{"formula": "hexagonal BaYbSi4N7", "sg": "P63mc", "case": "absolute temperature 300 K", "xc": "DFT (r2SCAN)", "a-axis lattice thermal conductivity of a single 100 nm grain [W/(m·K)]": 5.3, "b-axis κph within one 100 nm crystallite [W/(m·K)]": 5.3, "κL ∥ c (within one 100 nm grain) [W/(m·K)]": 5.7}
{"formula": "monoclinic AuGe2S2", "sg": "C2/m", "case": "free carriers (electrons)", "xc": "HSE06 + spin-orbit coupling", "Seebeck coefficient α for a doping density of 1e+18/cm³ at 900 K [μV K⁻¹]": 23, "Seebeck coefficient α for a doping density of 1e+19/cm³ at 900 K [μV K⁻¹]": 23, "Seebeck coefficient α for a doping density of 1e+20/cm³ at 900 K [μV K⁻¹]": 23, "Seebeck coefficient α for a doping density of 1e+21/cm³ at 900 K [μV K⁻¹]": 12}